DFT results

Crystal & Space group & Case & Theory & Remark & Result \\
\hline
(010) slab in vacuum with 10 cation layers cleaved from bulk θ-Al2O3 (space group C2/m) & - & Miller indices referred to a 11.8 × 2.9 × 5.6 Å cell, 3 HF adsorbed per 64 Å² surface cell on each side & PBEsol on r²SCAN+rVV10 geometries & not checked against measurements & surface energy (mean of both faces, relative to the crystal and free HF at 0 K) 0.17 J/m^2; relative energy (bulk R-3c corundum plus free HF at 0 K taken as zero) 128.8 meV per cation; energy of the bulk phase the film was cut from, relative to α (corundum, R-3c) 94.7 meV per cation; reaction energy per HF taken up by the bare film (negative if exothermic) -2.132 eV \\
Al7 B1 N8 & Cm, no. 8 & indium substituting for boron, ordered phase of the alloy & DD-RSH-CAM & a charge may not be stable; the carriers may be the host's own; a further charge may be stable & lowest stable charge state -4 e \\